When Sn2HfSeS3 [Pnma] is calculated with r2SCAN+rVV10, the average volume per atom is 24.4 Å³ per atom.
When barium palladium sulfide (Ba3Pd2S) [Pmmn] is calculated with DFT (r2SCAN), the average volume per atom is 31.8 Å³ per atom.